Simulation summary

r2SCAN gives neutral v(Au) (site 1 of 3) in Al3 Au4 La2 Si1 in P-4m2, #115 (30-atom simulation cell) a density of states within about 0.4 eV of the Fermi level of 0.472 states/eV per atom.
rVV10 gives Hf1 S1 Se3 Ti1 in P3m1, #156 a density of states within about 0.4 eV of the Fermi level of 0.342 states/eV per atom.